| formula | space group | system | theory | remark | result |
|---|---|---|---|---|---|
| gas-phase reaction Al(CH3CH(CH3)O)Cl2 → Al(CH3)Cl2 + CH3CHO | - | - | r²SCAN-D4//PBE0-D3(BJ) | the same calculation in ωB97M-V missed its lab check on main-group barriers; the saddle lies below the separated products | activation enthalpy at 298 K (one step) 122.3 kJ/mol |
| Σ5 (310)[001] symmetric tilt grain boundary in bcc Mo | - | uniaxial strain along the GB normal at 0 K with no lateral strain, 26-site bicrystal supercell, shortest dimension 3.2 Å, 13 Å between GBs, E_cut = 450 eV, zero strain at the clean bicrystal length, positive in tension | r²SCAN | - | normal stress at 0% strain -0.2 GPa; normal stress at 3% strain 11.2 GPa; normal stress at 6% strain 20.3 GPa; normal stress at 9% strain 27.1 GPa; normal stress at 12% strain 32.1 GPa; normal stress at 13.5% strain 33.9 GPa |
| H-transfer step from adsorbed CH2CHCH2 to the Ru(0001) surface, CH2CHCH2* → CH2CCH2* + H* | - | - | RPBE//rev-vdW-DF2 | - | barrier height from the adsorbed reactant to the transition state 0.32 eV |
| gas-phase reaction Se(NEt2)2 + NH3 → Se(NH2)(NEt2) + HNEt2 | - | - | PBE0-D3(BJ) | not checked against measurements | reaction enthalpy at 298 K 8.9 kJ/mol; entropy change of the reaction at 298 K and 1 bar 36 J/(mol K) |
| monoclinic hafnium oxide | - | substitutional sulfur impurity at the oxygen site, O site with Hf coordination number 3 and average bond distance 2.08 Å, supercell moment 1 μB for charge +1, 0 μB for charge 0 | HSE | it has rearranged away from the named sites; one charge is never the lowest (negative U); the host also self-traps holes; such barriers missed their lab check, and real ones can be far lower | classical activation energy for hole capture at charge 0, from the CC diagram 0.11 eV; Marcus barrier for hole capture in charge state 0 0.02 eV |
| interfacial Si at coincident Mo(001)/TiN(001) | - | preferred site, area per solute 0.79 nm², surface cell ratio 8:9, relative rotation 45°, residual TiN strain -0.7% / -0.7% | r²SCAN | an idealized interface, with no sites tried inside the TiN | shortest Si–Mo interatomic distance involving the solute 2.59 Å; shortest Si–Ti interatomic distance involving the solute 2.60 Å; shortest Si–N interatomic distance involving the solute 3.54 Å; net atomic charge of the Si solute (Bader) -0.89 e; Voronoi cell volume of the Si solute 14.2 Å3 |
| an isolated pair of neutral Ne and Si atoms | - | lowest electronic state found, spin-unrestricted | scalar-relativistic r²SCAN | - | S² expectation value at an internuclear distance of 0.35 Å 0.00; S² expectation value at an internuclear distance of 0.4 Å 0.00; S² expectation value at an internuclear distance of 0.45 Å 0.00; S² expectation value at an internuclear distance of 0.5 Å 0.00; S² expectation value at an internuclear distance of 0.6 Å 2.01; S² expectation value at an internuclear distance of 0.7 Å 2.01 |
| an O vacancy near the interface of amorphous La2O3 on amorphous HfO2 | - | 0.5 Å into the amorphous La2O3 from interface 1, total charge +1, reaction: H in the O vacancy → the vacancy + H on a nearby anion | HISS + transition-state theory with a kT/h prefactor | one path at one site in one model; not checked against measurements | lg(kf/s⁻¹), ZPE-corrected, at 125 °C -28.9; lg(kf/s⁻¹), ZPE-corrected, at 400 °C -11.6; log10 k_−1 (k_−1 in s⁻¹, reverse step, ZPE-corrected) at 125 °C 7.3; log10 k_−1 (k_−1 in s⁻¹, reverse step, ZPE-corrected) at 400 °C 9.8 |
| amorphous ternary oxide containing indium and zinc in a mole ratio of 1 to 2 | - | O atom (of a hydroxyl; neighbours Zn at 1.95 Å (which has 4 O), Zn at 1.99 Å (4 O), Zn at 2.04 Å (4 O); H at 1.030 Å; 1.03 Å from the defect) at interstitial H (charge +1; as a hydroxyl; nearest metals Zn at 2.4 Å, Zn at 2.6 Å, Zn at 2.6 Å, Zn at 2.6 Å and Zn at 2.7 Å) | r²SCAN | not checked against measurements; a learned potential made the glass; the structure isn't a minimum in HSE06; without the cell's charged background, about 0.2 eV higher per unit of positive charge; with the core hole its sign may differ | initial-state chemical shift of the O 1s binding energy from its mean in the defect-free film 0.76 eV; initial-state ΔBE(O 1s) vs. the same atom without the defect 0.47 eV |
| gas-phase reaction SiCl2(CH3)2 → SiCl2(CH2)(CH3) + H | - | - | PBE0-D3(BJ) | not checked against measurements | reaction enthalpy at 298 K 415.8 kJ/mol; ΔrS(298 K, 1 bar) 137 J/(mol K) |
| Ir(111) slab, initially bare, with N surface coverage of 3.9 atoms per square nanometre | - | reaction N(g) → N(surface), surface area of 0.76 nm² per cell | RPBE//r²SCAN+rVV10 | r2SCAN+rVV10 missed its lab check | mean differential reaction energy over the range from zero to this coverage -4.80 eV |
| gas-phase dissociative ionization e⁻ + TiF3(NMe2) → TiF2(NMe2)⁺ + F + 2 e⁻ | - | - | PBE0-D3(BJ)//ωB97X-D3(BJ) | not checked against measurements | thermochemical threshold Eth(0 K) 13.19 eV |
| zinc-blende aluminum arsenide | F-43m | complex of a missing arsenic atom and a substitutional carbon impurity at the arsenic site, energetically preferred configuration in each charge state | DD-r²SCAN | the pair may not be bound; not checked against measurements | relaxation volume ΔV_rel of the -2 charge state, Fermi energy at the valence band edge -48.4 Å3; ΔV_rel (q = -2, EF = EC) -42.6 Å3; (dE_f/dε_∥)_min over orientations, (001) biaxial strain, tension positive, q = -2, EF = E_VBM 143 meV/%; maximum dE_f/dε over defect orientations for biaxial tensile strain in the (001) plane, q = -2, EF at the VBM 434 meV/%; strain derivative of the defect formation energy for uniaxial stress along [110] (tensile strain positive), charge state -2, EF at the VBM, minimum over defect orientations 62 meV/%; strain coefficient of the formation energy (tension positive) for uniaxial loading along [110] with free lateral relaxation, most positive over orientations, charge -2, Fermi level at EV 218 meV/% |
| amorphous In-Zn oxide (In:Zn = 1:1) | - | O atom (bonded to 3 In; to 4 In without the defect; 3.57 Å from the defect) at interstitial H (charge +1; as a hydroxyl; nearest metals In at 2.6 Å, In at 2.6 Å, In at 2.7 Å, In at 2.8 Å and In at 2.8 Å) | HSE06 on r²SCAN geometries | such values missed their lab check; a learned potential made the glass; includes a lasting rearrangement of the glass | ¹⁷O NMR quadrupolar coupling parameter C_Q 5.32 MHz |
| polar Pca2₁ HfO2 containing La on 18.8% of cation sites together with compensating O-site vacancies on 4.69% of O sites | - | 0 GPa, Hf26La6O61 quasirandom supercell, single configuration | DFT-LDA | not checked against measurements; the polar phase is strongly distorted | arithmetic mean of the Voigt and Reuss bulk moduli 202 GPa; polycrystalline shear modulus in the Hill approximation 87 GPa |
| TiN (100), bare | - | reaction Mo(PhEt)2 → Mo(PhEt)* + PhEt* (Mo(PhEt)2 = bis(ethylbenzene)molybdenum) at a full inhibitor layer of aniline (bound by aniline → C6H6N* + ½ H2; 4.5 per nm²), lateral cell area 1.78 nm², under 10 Pa of gas | transition-state theory on r²SCAN+rVV10 | not checked against measurements; a surface atom is drawn up, over an unknown barrier; from a constrained structure, not a true saddle; its electronic state is in doubt; with estimated vibrations | log10 of the prefactor of the reaction from the adsorbed state in s⁻¹ at 250 °C 12.8; log k (base 10, k in s⁻¹) for the surface reaction from the adsorbed state at 250 °C -38.1 |
| amorphous In-Ga-Zn oxide (In:Ga:Zn = 10:1:1) | - | In atom (with a share of the trapped electrons; neighbours O at 2.10, 2.12, 2.15 and 2.28 Å; nearest metal In at 2.87 Å; 1.85 Å from the defect) at an O vacancy (charge 0; the missing O was bonded to 3 In; nearest metals In at 1.5 Å, In at 1.9 Å, In at 2.6 Å, In at 3.0 Å and In at 3.5 Å) | r²SCAN | such values missed their lab check, which had only other elements; a learned potential made the glass | C_Q(¹¹⁵In) 118 MHz; quadrupolar asymmetry 0.59 |
| amorphous indium gallium zinc oxide with an atomic ratio of In:Ga:Zn = 1:3:2 | - | In atom (bonded to 5 O at 2.02 to 2.27 Å), quenched sample no. 5, free of defects | r²SCAN | such values missed their lab check, which had only other elements; a learned potential made the glass | C_Q(¹¹⁵In) -324 MHz; quadrupolar asymmetry 0.66 |
| amorphous indium gallium zinc oxide with an atomic ratio of In:Ga:Zn = 4:2:3 | - | O atom (of a hydroxyl; neighbours In at 2.30 Å (which has 6 O), In at 2.33 Å (5 O), In at 2.33 Å (5 O); H at 0.971 Å; 0.97 Å from the defect) at interstitial H (charge -1; as a hydroxyl; nearest metals Zn at 2.5 Å, In at 2.7 Å, In at 2.7 Å, In at 2.9 Å and Ga at 3.1 Å) | r²SCAN | such values missed their lab check; a learned potential made the glass; it may ionize in a larger cell; metals trap two of the electrons, and in HSE06 such forms are almost never as stable as charge +1 | ¹⁷O NMR quadrupolar coupling parameter C_Q -6.54 MHz; quadrupolar asymmetry 0.45 |
| cyclo[CCH2CH2CHCHCHCH2CH]_ad + O_ad → cyclo[CCCH2CH2CHCHCHCH2]_ad + OH_ad on the (211) surface of Rh | - | - | RPBE//rev-vdW-DF2 | not checked against measurements | energy of reaction with all species adsorbed separately -0.47 eV |
| InP (space group F-43m) doped with 6.1×10²⁰ cm⁻³ Si occupying 3.12% of the In sublattice | - | neutral dopants periodically arranged on sites of -43m symmetry, undoped lattice constants from r2SCAN+rVV10 | r²SCAN | not checked against measurements | mean Si nearest-neighbour bond length 2.310 Å; deviation of the silicon position from the ideal site 0.00 Å; avg. NN bond length of the replaced host atom (undoped) 2.549 Å |
| gaseous Te(NMe2) | - | name: (dimethylamido)tellurium | ωB97M-V//ωB97X-D3(BJ) | spin-contaminated | energy change on structural relaxation of the cation after vertical ionization -0.06 eV |
| Si36F8O68 model of FSG (SiOF) containing 7 atom % F | - | reaction Si-F + HF → Si-F + HF of one molecule with one Si-F bond, one 1.58 Å bond sampled as typical, leaving F initially bonded to 1 Si, attacked Si lying 1.58 Å from its F neighbour and 1.60, 1.60 and 1.61 Å from its three O neighbours | transition-state theory on r²SCAN+rVV10 | not checked against measurements; the glass is a bond-switching model; may be several orders of magnitude too high; no tunnelling or back reaction | log10 rate coefficient (s⁻¹, molecule already at the bond, 25 °C) -12.9; log10 per-bond rate (s⁻¹, equilibrated with 1 bar of gas, 25 °C) -13.3 |
| gas-phase dissociative electron attachment e⁻ + PHMe → PMe + H⁻ | - | - | ωB97M-V//ωB97X-D3(BJ) | not checked against measurements | thermochemical threshold Eth(0 K) 2.47 eV |